Within r²SCAN+rVV10, C8H9FN6O in P-1 is found to have a ⟨V_Bader⟩(C) of 7.6 Å^3, a ⟨V_Bader⟩(H) of 4.3 Å^3, a ⟨V_Bader⟩(O) of 18.5 Å^3, a ⟨V_Bader⟩(N) of 15.0 Å^3 and a ⟨V_Bader⟩(F) of 14.9 Å^3. Zr2Mn2In in Cmmm was studied in DFT-r2SCAN, where its total magnetic moment per atom equals 1.5 μB/atom.